Calculations on orthorhombic Sr3In5 [Cmcm] with r2SCAN + spin-orbit coupling (remark: The undoped crystal's own electrons and holes change the coefficient by 10 μV/K or more up to 10²¹ per cm³ at 300 K, up to 10²¹ at 600 K and up to 10²¹ at 900 K, and the second set's often at heavier doping and lower temperature too. Those values hang on the overlap, and on giving electrons and holes the same relaxation time. r2SCAN can close a real gap. HSE06 gives these bands no gap) yield an intrinsic thermopower at 300 K with a scattering rate proportional to the density of states of 2 μV K⁻¹, an intrinsic thermopower at 600 K with a scattering rate proportional to the density of states of 5 μV K⁻¹ and an intrinsic thermopower at 900 K with a scattering rate proportional to the density of states of 8 μV K⁻¹.